With HSE06, we obtain for an O vacancy near the interface of SiO$_{2}$ on the polar faces of GaN (6.1 Å into the amorphous SiO2 from interface 1, the Ga face, (0001), of GaN against SiO2, total charge 0, reaction: Si-Si + H2 → Si-H + H-Si) (remark: one path at one site in one model; may include a change elsewhere in the stack; not checked against measurements) an E$_{IS}$ relative to neutral site + H$_{2}$(g) of 0.13 eV, a ΔE$_{TS}$ vs. neutral site + H$_{2}$(g) of 2.09 eV and a formation energy of the final state from the neutral site and gas-phase H$_{2}$ of -1.75 eV.